Calculations on the (001) surface of SnGe (space group Pmma) (18.8 Å film, hydrogen-capped) with r²SCAN yield an E_vac − EF of 4.62 eV.
Calculations on the (100) facet of Ba3Ge2 (space group P43212) (6.2-Å-thick slab) with GGA-PBEsol yield an E_vac − EF of 2.35 eV.
Calculations on the (010) facet of HfCoNiSi2 (space group C2/m) (5.5-Å-thick slab) with GGA-PBEsol yield an E_vac − EF of 4.70 eV.
Calculations on the (101) facet of NiIn2 (space group I4/mcm) (4.2-Å-thick slab) with GGA-PBE yield an E_vac − EF of 4.07 eV.
With r2SCAN+SOC, we obtain for the (100) facet of TaZrCu (space group I4mm) (4.3-Å-thick slab) an E_vac − EF of 3.86 eV.
With GGA-PBEsol, we obtain for the (10-10) facet of VTaC2 (space group R-3m) (5.3-Å-thick slab) an E_vac − EF of 4.33 eV.
Measurements on the (110) surface of Pd (Fm-3m) find a work function of 5.2 eV (single crystal, (110) face, photoemission). With GGA-PBE, we obtain for the (110) surface of Pd (space group Fm-3m) (9.8 Å film) an E_vac − EF of 4.90 eV.
With r²SCAN, we obtain for the (10-11) facet of PtCu4 (space group R-3m) (6.8-Å-thick slab) an E_vac − EF of 4.75 eV.
Calculations on the (100) facet of MoGeSi (space group Pmn21) (5.0-Å-thick slab) with GGA-PBE yield an E_vac − EF of 4.67 eV.
Calculations on the (001) facet of LiGe (space group I41/amd) (11.4-Å-thick slab) with GGA-PBE yield an E_vac − EF of 3.15 eV.
With GGA-PBEsol, we obtain for the (100) surface of LaRh2B2C (space group I4/mmm) (3.9 Å film) an E_vac − EF of 3.84 eV.
With GGA-PBE, we obtain for the (010) facet of TiPdSi2 (space group P21/m) (5.3-Å-thick slab) an E_vac − EF of 4.47 eV.
Calculations on a sheet of Janus PtSSe (space group P3m1) (4 layers) with r²SCAN (remark: doubtful) yield an E_vac − EF of 5.83 eV.
Calculations on a 2D sheet of As4P3I3 (space group Cm) (2-layer) with PBE+D3(BJ) (remark: doubtful) yield an E_vac − EF of 4.75 eV.
Calculations on a sheet of CrSbS3 (space group P3m1) (1 layer) with LDA (remark: doubtful) yield an E_vac − EF of 5.31 eV.
With GGA-PBE, we obtain for a slab model of the (111) surface of Mg3Sc (around 8 angstroms thick, outermost magnesium swapped out for palladium) an E_vac − EF of 3.61 eV.
Calculations on the (010) surface of PtNiSi2 (space group Pmn21) (16.2 Å film) with GGA-PBE yield an E_vac − EF of 4.88 eV.
With r²SCAN, we obtain for a sheet of HfSeTe (space group P3m1) (4 layers) (remark: doubtful) an E_vac − EF of 4.81 eV.
Calculations on the (001) facet of W2Mo (space group I4/mmm) (9.5-Å-thick slab) with optB88-vdW yield an E_vac − EF of 4.43 eV.
Calculations on the (100) surface of TiTaGe2Si2 (space group C2) (8.5 Å film) with GGA-PBEsol yield an E_vac − EF of 4.32 eV.
With GGA-PBEsol, we obtain for a slab model of the (111) surface of Au (around 12 angstroms thick, outermost gold swapped out for silver) an E_vac − EF of 4.71 eV.
Calculations on the (001) surface of NiSeS (space group P21/c) (5.7 Å film) with GGA-PBE yield an E_vac − EF of 4.79 eV.
With GGA-PBEsol, we obtain for the (111) facet of L12 Ni3Mn (space group Pm-3m) (6.1-Å-thick slab) an E_vac − EF of 4.95 eV.
Calculations on the (110) surface of MnCoAl2 (space group P4/mmm) (4.0 Å film) with r²SCAN (remark: doubtful) yield an E_vac − EF of 4.68 eV.